Simulation summary

Calculations on the (021) face of Al1 C1 Y1 (Cmcm) with vdW-DF3-opt2 yield a surface energy of 1.65 J/m².
Calculations on N2 Sr1 (I4/mmm) with r2SCAN+rVV10 yield a density of 4.21 g/cm³, an energy above competing phases of -204 meV/atom, a cohesive energy of 4.58 eV/atom and a states at Fermi level of 0.06 per eV per atom.
Calculations on eta-Mo$_3$Co$_3$C with r2SCAN yield a density of 9.38 g/cm³, an energy above competing phases of 60 meV/atom, a cohesive energy of 5.52 eV/atom and a states at Fermi level of 0.91 per eV per atom.
Calculations on α-Ga$_4$GeO$_8$ (C2/m) with r2SCAN, without spin-orbit coupling, over all directions yield a mean electron effective mass of 0.29 electron masses.
Calculations on the (112) face of beta-HgCrO$_4$ (spin-unpolarized) with r2SCAN yield an ionization potential of 7.54 eV.
With r2SCAN, we obtain for In4 S1 Se5 (C2/m) a density of 5.74 g/cm³, an energy above competing phases of 83 meV/atom and a cohesive energy of 3.14 eV/atom.
Calculations on S2 Sb1 (C2/m) with r2SCAN+rVV10 yield an exfoliation energy of 22.1 meV/Å².
With r2SCAN, we obtain for Ag2 S1 Si1 Te3 Zn1 (Cm) a density of 5.49 g/cm³, an energy above competing phases of 77 meV/atom and a cohesive energy of 2.98 eV/atom.
Calculations on Ba6CaHf(BO3)6 (R-3) with HSE06 yield a calculated least direct gap of 6.42 eV.
With PBE0, we obtain for O32 Ta1 Zr15 (P1) (remark: the magnetic order is undecided) a net magnetic moment of 0.02 μB per atom.
With r2SCAN+U (on a learned potential's structures, which DFT didn't relax again where its forces were small, with any size correction from that potential's own relaxations), we obtain for Mn3 Nd4 Ni1 O12 (P$\bar{1}$) (remark: here with no correction for the supercell's size) a migration barrier for interstitial Cu along the easiest path of 0.919 eV.
Calculations on Li2AgF4 (P21/c) with r2SCAN (remark: the magnetic order is undecided) yield a largest atomic moment of 0.56 μB, a magnetisation of 0.16 T and a lead of parallel spins over the best other order of -1 meV per magnetic atom.